Computed values

Q: What does r2SCAN+rVV10 give for antipolar o-ZrO2 (Pbca) (epitaxially strained to the (001) plane of the polar phase at -1% biaxial strain, in its own lowest-energy orientation)?
A: The Q_Bader(Zr), mean is 2.69 e and the Q_Bader(O), mean is -1.34 e.